Relaxed structures from a DFT study of Ga on Ge's site next to Ga on Ge's site in GeO2 (P42/mnm)

They can include metastable forms and reference structures, such as a clean host or a free molecule. Learned potentials proposed many of the starting structures, and made any amorphous part.

A periodic cell (Ga2Ge46O96, charge -2), relaxed in r2SCAN:
144
Lattice="0 8.8232 8.6103 8.8232 0 -8.6103 0 8.8232 -8.6103" pbc="T T T"
Ge 8.82 8.826 -14.372
O 7.451 7.465 -14.342
O 7.965 9.682 -12.911
Ge 6.618 11.028 -12.912
Ge 8.821 4.413 -11.479
O 7.474 7.47 -11.481
Ge 4.411 8.819 -11.482
O 5.764 10.173 -11.48
O 7.473 11.882 -11.48
O 5.29 7.978 -10.055
O 3.578 9.698 -10.059
O 5.269 12.378 -10.052
O 7.948 14.068 -10.059
O 7.967 5.273 -10.043
Ge 6.618 6.621 -10.046
O 7.969 9.678 -10.046
Ge 6.616 11.031 -10.04
O 3.082 7.491 -8.666
O 7.476 3.064 -8.614
Ge 4.413 4.41 -8.602
Ge 8.818 4.404 -8.609
O 5.774 5.763 -8.613
O 7.477 7.475 -8.609
Ga 0.003 8.82 -8.598
Ge 4.387 8.8 -8.617
O 5.761 10.17 -8.609
O 7.477 11.885 -8.609
Ge 6.632 2.191 -7.167
O 5.291 3.532 -7.175
O 3.592 5.231 -7.176
O 7.967 5.273 -7.175
Ga 2.185 6.638 -7.17
Ge 6.611 6.621 -7.173
O 5.271 7.965 -7.175
O 3.566 9.679 -7.171
O 7.969 9.677 -7.175
Ge 2.211 11.023 -7.182
Ge 6.616 11.031 -7.175
O 5.268 12.378 -7.17
O 7.967 14.081 -7.171
Ge 6.623 15.435 -7.182
O 7.927 0.896 -7.119
O 0.835 7.988 -7.113
Ge 4.413 4.41 -5.752
O 5.739 1.36 -5.723
O 3.061 3.05 -5.733
O 7.463 3.084 -5.723
Ge 8.818 4.411 -5.739
O 1.343 5.724 -5.676
O 5.773 5.763 -5.733
O 3.099 7.48 -5.676
O 7.475 7.474 -5.741
Ge 4.393 8.801 -5.732
O 1.358 10.195 -5.732
O 5.761 10.169 -5.741
O 3.066 11.891 -5.743
O 7.477 11.885 -5.741
Ge 4.412 13.235 -5.738
O 5.755 14.58 -5.743
Ge 2.202 2.205 -4.298
O 5.268 3.555 -4.305
O 3.564 5.259 -4.301
O 7.971 5.272 -4.304
Ge 2.203 6.62 -4.318
Ge 6.618 6.622 -4.298
O 0.847 7.976 -4.295
O 5.289 7.982 -4.292
O 3.565 9.696 -4.295
O 7.969 9.678 -4.307
Ge 2.209 11.03 -4.309
Ge 6.618 11.028 -4.309
O 0.856 12.38 -4.306
O 5.265 12.381 -4.303
O 3.558 14.088 -4.306
O 7.951 14.081 -4.295
Ge 6.616 15.437 -4.309
O 5.267 16.79 -4.306
O 3.062 3.066 -2.868
Ge 4.411 4.412 -2.875
O 1.349 5.764 -2.863
O 5.757 5.761 -2.868
O 3.059 7.475 -2.863
O 7.467 7.463 -2.87
Ge 0 8.823 -2.878
Ge 4.41 8.826 -2.869
O 1.353 10.173 -2.87
O 5.745 10.186 -2.878
O 3.059 11.885 -2.87
O 7.46 11.902 -2.878
Ge 0.005 13.236 -2.871
Ge 4.412 13.235 -2.859
O 1.362 14.566 -2.886
O 5.761 14.587 -2.87
O 3.08 16.284 -2.886
O 7.948 9.698 -1.484
O 0.869 16.777 -1.493
Ge 2.212 2.208 -1.426
O 0.858 3.567 -1.437
O 3.554 5.269 -1.439
Ge 2.207 6.616 -1.438
Ge 6.615 6.612 -1.426
O 0.854 7.969 -1.433
O 5.256 7.965 -1.437
O 3.55 9.679 -1.433
Ge 2.202 11.029 -1.436
Ge 6.638 11.008 -1.442
O 0.845 12.356 -1.444
O 5.273 12.373 -1.431
O 3.562 14.084 -1.436
Ge 2.185 15.461 -1.428
O 1.332 14.565 -0.055
O 1.39 1.396 -0.003
O 3.084 3.086 0.002
Ge 4.412 4.411 0
O 5.737 5.739 0.002
O 1.349 5.764 0.001
O 7.427 7.433 -0.003
O 3.059 7.474 0.001
Ge 0 8.823 0
Ge 4.419 8.828 0.001
O 1.348 10.169 0.002
O 5.759 10.17 -0.004
O 3.06 11.873 -0.003
Ge 0.023 13.26 -0.007
O 0.858 3.568 1.44
O 3.552 5.271 1.44
Ge 2.207 6.616 1.435
O 0.856 7.967 1.435
O 5.255 7.965 1.44
O 3.55 9.679 1.435
Ge 2.202 11.035 1.437
O 0.858 12.376 1.435
O 1.349 5.764 2.869
O 3.059 7.474 2.869
Ge 0 8.823 2.876
Ge 4.412 8.828 2.872
O 1.349 10.171 2.87
Ge 0.022 13.253 2.879
Ge 2.205 6.618 4.308
O 0.854 7.969 4.3
O 3.551 9.675 4.307
O 0.841 12.357 4.318
O 1.36 10.179 5.74
Ge 0 8.823 5.76

A periodic cell (Ga2Ge46O96, net moment 2 μB), relaxed in HSEsol:
144
Lattice="0 8.7437 8.5478 8.7437 0 -8.5478 0 8.7437 -8.5478" pbc="T T T"
O 7.427 7.404 -14.252
Ge 8.683 8.805 -14.174
Ge 6.564 6.547 -12.818
O 5.228 7.891 -12.821
O 7.872 9.615 -12.77
O 7.407 7.401 -11.393
Ge 4.382 8.746 -11.395
O 5.704 10.088 -11.388
O 7.4 11.784 -11.388
Ge 8.742 13.105 -11.395
O 7.898 5.214 -9.971
Ge 6.563 6.552 -9.971
O 5.231 7.893 -9.978
O 3.538 9.609 -9.983
O 7.893 9.594 -9.964
Ge 6.553 10.935 -9.964
O 5.216 12.272 -9.976
O 7.879 13.95 -9.983
O 7.42 3.015 -8.551
O 5.723 5.694 -8.552
O 3.021 7.439 -8.61
Ge 4.361 8.735 -8.555
Ga 8.617 0.127 -8.54
Ge 4.414 4.33 -8.536
O 7.407 7.403 -8.546
Ge 8.742 8.746 -8.547
O 1.369 10.071 -8.549
O 5.705 10.081 -8.547
O 7.406 11.782 -8.547
O 7.416 16.118 -8.549
Ge 6.556 2.187 -7.105
O 5.253 3.491 -7.112
O 3.59 5.154 -7.131
O 7.898 5.215 -7.123
Ga 2.268 6.476 -7.121
Ge 6.556 6.553 -7.124
O 0.837 7.907 -7.054
O 5.211 7.88 -7.129
O 3.523 9.588 -7.125
O 7.895 9.593 -7.131
Ge 2.195 10.929 -7.131
Ge 6.553 10.934 -7.126
O 5.215 12.272 -7.122
O 7.899 13.965 -7.125
Ge 6.558 15.292 -7.131
O 7.853 0.891 -7.025
O 5.69 1.347 -5.672
O 3.043 3.022 -5.693
O 7.397 3.053 -5.672
Ge 4.382 4.361 -5.691
O 1.315 5.698 -5.653
O 5.722 5.7 -5.693
O 3.045 7.429 -5.653
O 7.409 7.404 -5.703
Ge 4.362 8.728 -5.695
O 1.34 10.06 -5.704
O 5.7 10.083 -5.709
O 3.029 11.775 -5.7
O 7.404 11.787 -5.709
Ge 4.363 13.124 -5.705
O 5.712 14.458 -5.7
Ge 6.539 2.204 -4.258
O 5.216 3.528 -4.26
O 3.525 5.218 -4.273
O 7.908 5.227 -4.268
Ge 2.176 6.567 -4.283
Ge 6.564 6.554 -4.275
O 0.828 7.916 -4.254
O 5.247 7.903 -4.265
O 3.531 9.602 -4.269
O 7.877 9.611 -4.323
Ge 2.196 10.923 -4.271
Ge 6.541 10.946 -4.292
O 0.853 12.259 -4.273
O 5.214 12.273 -4.29
O 3.521 13.966 -4.273
O 7.885 13.956 -4.269
Ge 0.001 4.371 -2.851
Ge 4.373 8.742 -2.851
Ge 8.685 8.802 -2.917
O 5.693 10.095 -2.869
O 7.392 11.795 -2.869
Ge 4.385 13.102 -2.861
O 3.026 3.031 -2.85
Ge 4.362 4.382 -2.848
O 1.335 5.712 -2.845
O 5.713 5.717 -2.85
O 3.032 7.409 -2.845
O 7.439 7.401 -2.838
Ge 0.002 8.741 -2.823
O 1.342 10.08 -2.845
O 3.041 11.778 -2.849
O 5.709 14.446 -2.849
O 1.342 14.454 -2.847
O 3.033 16.145 -2.847
O 7.864 9.623 -1.517
O 0.867 16.62 -1.487
Ge 2.195 2.19 -1.417
O 0.848 3.513 -1.426
O 3.521 5.222 -1.425
Ge 6.554 6.548 -1.417
Ge 2.187 6.556 -1.426
O 0.85 7.894 -1.413
O 5.231 7.895 -1.426
O 3.529 9.59 -1.423
Ge 2.191 10.924 -1.423
Ge 6.556 10.931 -1.443
O 0.851 12.256 -1.43
O 5.234 12.253 -1.43
O 3.56 13.928 -1.421
Ge 2.271 15.216 -1.421
O 1.304 14.466 -0.062
O 3.041 3.047 0.001
Ge -0.001 4.363 0.001
Ge 4.371 4.372 -0.001
O 1.34 5.703 0
O 5.696 5.702 0.001
O 3.04 7.404 0
Ge 4.381 8.744 0.001
O 1.34 10.08 0.002
O 5.729 10.067 -0.003
O 3.05 11.764 -0.004
Ge 0.009 13.127 -0.008
O 0.849 3.514 1.428
O 3.52 5.224 1.425
Ge 2.187 6.556 1.421
O 0.852 7.892 1.416
O 5.23 7.895 1.428
O 3.529 9.59 1.425
Ge 2.19 10.931 1.424
O 0.863 12.277 1.419
O 1.336 5.711 2.849
O 3.033 7.408 2.849
Ge 0.003 8.741 2.823
O 1.339 10.078 2.844
Ge -0.001 4.369 2.852
Ge 4.375 8.744 2.852
Ge 0.016 13.125 2.853
Ge 2.178 6.565 4.271
O 0.836 7.907 4.261
O 3.516 9.579 4.28
Ge 2.189 10.923 4.273
O 0.84 12.24 4.283
O 1.342 10.049 5.71

A periodic cell (Ga2Ge46O96, charge -1, net moment 1 μB), relaxed in HSEsol:
144
Lattice="0 8.7437 8.5478 8.7437 0 -8.5478 0 8.7437 -8.5478" pbc="T T T"
O 7.424 7.403 -14.256
Ge 8.68 8.808 -14.197
Ge 6.564 6.551 -12.822
O 5.235 7.895 -12.828
O 7.873 9.614 -12.78
O 7.41 7.404 -11.395
Ge 4.374 8.737 -11.4
O 5.705 10.085 -11.392
O 7.403 11.782 -11.392
O 7.897 5.222 -9.973
Ge 6.558 6.557 -9.972
O 5.238 7.901 -9.979
O 3.54 9.607 -9.986
O 7.895 9.592 -9.966
Ge 6.553 10.934 -9.967
O 5.218 12.269 -9.978
O 7.881 13.947 -9.986
O 7.416 3.025 -8.555
Ge 8.742 4.363 -8.55
O 5.723 5.701 -8.552
O 3.037 7.435 -8.592
Ge 4.354 8.729 -8.555
O 7.41 7.406 -8.546
O 1.375 10.098 -8.538
O 5.707 10.079 -8.546
O 7.409 11.78 -8.546
O 7.389 16.112 -8.538
O 7.869 0.874 -7.065
Ge 6.568 2.176 -7.118
O 5.254 3.49 -7.126
O 3.592 5.151 -7.127
O 7.896 5.219 -7.126
Ga 2.275 6.469 -7.126
Ge 6.556 6.556 -7.123
O 5.217 7.885 -7.126
O 3.532 9.597 -7.121
O 7.896 9.592 -7.124
Ge 2.196 10.937 -7.136
Ge 6.557 10.931 -7.125
O 5.22 12.268 -7.12
O 7.89 13.956 -7.121
Ge 6.551 15.291 -7.136
O 0.85 7.894 -7.05
O 5.699 1.341 -5.682
O 3.043 3.022 -5.695
O 7.402 3.045 -5.682
Ge 4.392 4.352 -5.701
Ge 8.742 4.37 -5.699
O 1.314 5.698 -5.654
O 5.722 5.701 -5.695
O 3.046 7.43 -5.654
O 7.408 7.404 -5.702
Ge 4.361 8.73 -5.695
O 1.34 10.063 -5.709
O 5.708 10.078 -5.703
O 3.03 11.776 -5.701
O 7.409 11.78 -5.703
Ge 4.372 13.115 -5.699
O 5.712 14.458 -5.701
Ge 2.186 2.185 -4.272
Ge 6.542 2.202 -4.263
O 5.22 3.523 -4.267
O 3.527 5.216 -4.281
O 7.901 5.219 -4.274
Ge 2.176 6.567 -4.288
Ge 6.558 6.558 -4.272
O 0.826 7.918 -4.263
O 5.233 7.902 -4.269
O 3.527 9.604 -4.27
O 7.896 9.591 -4.286
Ge 2.193 10.923 -4.274
Ge 6.557 10.93 -4.283
O 0.849 12.252 -4.28
O 5.216 12.272 -4.279
O 3.524 13.963 -4.281
O 7.883 13.961 -4.27
O 3.036 3.04 -2.85
Ge 0 4.371 -2.851
Ge 4.362 4.382 -2.851
O 5.704 5.708 -2.85
O 7.402 7.397 -2.856
Ge 4.373 8.744 -2.851
O 5.686 10.096 -2.867
O 3.033 11.779 -2.851
O 7.391 11.801 -2.867
Ge 0.007 13.113 -2.852
O 1.349 14.435 -2.866
O 5.709 14.454 -2.851
O 3.052 16.138 -2.866
O 1.333 5.715 -2.848
O 3.028 7.411 -2.848
Ge 0.003 8.74 -2.83
O 1.34 10.078 -2.847
Ge 4.365 13.122 -2.847
O 7.861 9.626 -1.512
O 0.852 16.635 -1.484
Ge 2.192 2.179 -1.423
O 0.852 3.523 -1.428
O 3.519 5.225 -1.427
Ge 2.188 6.556 -1.427
Ge 6.564 6.552 -1.423
O 0.85 7.894 -1.414
O 5.22 7.892 -1.428
O 3.522 9.59 -1.425
Ge 2.186 10.929 -1.425
Ge 6.565 10.922 -1.443
O 0.843 12.249 -1.432
O 5.228 12.259 -1.432
O 3.528 13.959 -1.421
Ge 2.16 15.328 -1.423
O 3.049 3.053 -0.004
Ge 4.372 4.372 -0.003
O 1.338 5.707 0
O 5.69 5.695 -0.004
O 3.037 7.406 0
Ge -0.001 8.745 0.006
Ge 4.38 8.746 -0.002
Ga 8.688 8.8 -0.048
O 1.338 10.078 0.002
O 5.719 10.071 -0.007
O 3.042 11.764 -0.005
Ge 0.015 13.133 -0.007
Ge 4.393 13.094 -0.007
O 1.309 14.45 -0.044
O 0.85 3.524 1.427
O 3.523 5.221 1.428
Ge 2.188 6.556 1.423
O 0.85 7.893 1.424
O 5.22 7.894 1.427
O 3.525 9.591 1.422
Ge 2.187 10.931 1.424
O 0.858 12.27 1.422
O 1.339 5.706 2.846
O 3.037 7.405 2.846
Ge 0 8.744 2.848
Ge 4.373 8.746 2.849
O 1.34 10.08 2.846
Ge 0.014 13.127 2.852
Ge 2.186 6.558 4.272
O 0.85 7.893 4.259
O 3.524 9.587 4.273
O 0.842 12.255 4.279
Ge 0.003 8.74 5.693
O 1.347 10.085 5.691

A periodic cell (Ga2Ge46O96, charge -2), relaxed in HSEsol:
144
Lattice="0 8.7437 8.5478 8.7437 0 -8.5478 0 8.7437 -8.5478" pbc="T T T"
Ge 8.74 8.747 -14.267
O 7.385 7.399 -14.237
O 7.892 9.595 -12.817
Ge 6.559 10.929 -12.819
Ge 8.741 4.373 -11.396
O 7.407 7.404 -11.397
Ge 4.371 8.739 -11.398
O 5.711 10.08 -11.397
O 7.407 11.776 -11.397
O 7.895 5.227 -9.97
Ge 6.558 6.561 -9.973
O 5.244 7.906 -9.982
O 3.546 9.613 -9.986
O 7.896 9.591 -9.973
Ge 6.556 10.931 -9.968
O 5.222 12.265 -9.979
O 7.875 13.941 -9.986
O 7.409 3.038 -8.551
O 5.721 5.71 -8.551
O 3.057 7.424 -8.605
Ge 4.349 8.723 -8.554
Ge 4.373 4.37 -8.539
Ge 8.739 4.364 -8.547
O 7.411 7.409 -8.546
Ga 0.004 8.74 -8.536
O 5.709 10.077 -8.546
O 7.41 11.778 -8.546
O 7.855 0.889 -7.065
Ge 6.571 2.172 -7.115
O 5.244 3.5 -7.123
O 3.559 5.184 -7.123
O 7.895 5.227 -7.123
Ga 2.167 6.576 -7.118
Ge 6.552 6.561 -7.121
O 0.829 7.914 -7.061
O 5.226 7.894 -7.123
O 3.534 9.594 -7.119
O 7.896 9.591 -7.123
Ge 2.191 10.924 -7.13
Ge 6.556 10.931 -7.122
O 5.222 12.265 -7.118
O 7.893 13.953 -7.119
Ge 6.563 15.297 -7.13
O 5.685 1.348 -5.681
O 3.034 3.024 -5.691
O 7.396 3.058 -5.681
Ge 4.373 4.371 -5.709
Ge 8.739 4.371 -5.697
O 5.72 5.709 -5.691
O 7.409 7.407 -5.699
Ge 4.355 8.723 -5.69
O 1.344 10.102 -5.689
O 5.709 10.077 -5.699
O 3.039 11.785 -5.701
O 7.41 11.778 -5.699
Ge 4.372 13.115 -5.696
O 5.702 14.448 -5.701
O 1.33 5.67 -5.633
O 3.074 7.414 -5.633
Ge 2.182 2.185 -4.267
O 5.222 3.522 -4.274
O 3.531 5.213 -4.269
O 7.898 5.226 -4.272
Ge 2.183 6.561 -4.286
Ge 6.559 6.562 -4.267
O 0.841 7.903 -4.263
O 5.243 7.909 -4.261
O 3.533 9.61 -4.264
O 7.896 9.591 -4.276
Ge 2.189 10.931 -4.277
Ge 6.559 10.929 -4.277
O 0.849 12.267 -4.275
O 5.219 12.268 -4.272
O 3.525 13.962 -4.275
O 7.877 13.954 -4.264
Ge 6.557 15.298 -4.277
O 5.22 16.638 -4.275
Ge 4.371 4.373 -2.854
Ge 0 8.743 -2.857
O 5.691 10.094 -2.857
O 7.393 11.796 -2.857
Ge 0.004 13.116 -2.85
O 1.35 14.433 -2.865
O 3.054 16.138 -2.865
O 3.035 3.04 -2.847
O 1.335 5.711 -2.842
O 5.704 5.708 -2.847
O 3.033 7.408 -2.842
O 7.401 7.397 -2.85
Ge 4.37 8.746 -2.848
O 1.34 10.08 -2.849
O 3.032 11.779 -2.849
Ge 4.372 13.115 -2.839
O 5.708 14.455 -2.849
O 7.874 9.613 -1.475
O 0.863 16.624 -1.484
Ge 2.191 2.188 -1.416
O 0.851 3.535 -1.427
O 3.521 5.223 -1.428
Ge 2.187 6.557 -1.427
Ge 6.556 6.552 -1.416
O 0.848 7.896 -1.422
O 5.209 7.892 -1.427
O 3.517 9.592 -1.422
Ge 2.182 10.929 -1.426
Ge 6.576 10.911 -1.431
O 0.837 12.243 -1.434
O 5.226 12.261 -1.42
O 3.529 13.958 -1.427
Ge 2.167 15.32 -1.418
O 1.319 14.43 -0.057
O 1.376 1.384 -0.003
O 3.057 3.059 0.002
Ge 4.372 4.372 0
O 1.335 5.711 0.001
O 5.684 5.687 0.002
O 3.032 7.408 0.001
O 7.36 7.367 -0.003
Ge 0 8.744 0
Ge 4.379 8.748 0.001
O 1.335 10.076 0.002
O 5.705 10.079 -0.004
O 3.034 11.766 -0.003
Ge 0.02 13.138 -0.006
O 0.851 3.535 1.429
O 3.519 5.224 1.43
Ge 2.187 6.556 1.425
O 0.849 7.894 1.425
O 5.208 7.892 1.429
O 3.517 9.592 1.425
Ge 2.182 10.936 1.427
O 0.85 12.262 1.424
O 1.336 5.711 2.849
O 3.032 7.408 2.849
O 1.337 10.078 2.849
Ge 0 8.744 2.855
Ge 4.372 8.748 2.851
Ge 0.02 13.132 2.858
Ge 2.185 6.559 4.277
O 0.848 7.896 4.268
O 3.518 9.589 4.276
O 0.834 12.244 4.287
Ge 0 8.744 5.718
O 1.347 10.086 5.698
